First-principles data

Within HSE06 + spin-orbit coupling, n-type carriers in lanthanum aluminum oxide La2Al4O9 (Pbam) is found to have a Seebeck coefficient α for a doping density of 1e+18/cm³ at 300 K of -474 μV/K, a Seebeck coefficient α for a doping density of 1e+19/cm³ at 300 K of -280 μV/K, a Seebeck coefficient α for a doping density of 1e+20/cm³ at 300 K of -131 μV/K and a Seebeck coefficient α for a doping density of 1e+21/cm³ at 300 K of -74 μV/K.
Hole transport in lithium antimonide Li2Sb (P-62c) was studied in r2SCAN + spin-orbit coupling (remark: The undoped crystal's own electrons and holes change the coefficient by 10 μV/K or more up to 10²¹ per cm³ at 300 K, up to 10²¹ at 600 K and up to 10²¹ at 900 K, and the second set's often at heavier doping and lower temperature too. Those values, of which some even have their sign reversed, hang on the overlap, and on giving electrons and holes the same relaxation time. r2SCAN can close a real gap. HSE06 gives these bands no gap), where its Seebeck coefficient α for a doping density of 1e+18/cm³ at 300 K equals 9 μV/K, its Seebeck coefficient α for a doping density of 1e+19/cm³ at 300 K equals 9 μV/K, its Seebeck coefficient α for a doping density of 1e+20/cm³ at 300 K equals 11 μV/K and its Seebeck coefficient α for a doping density of 1e+21/cm³ at 300 K equals -3 μV/K.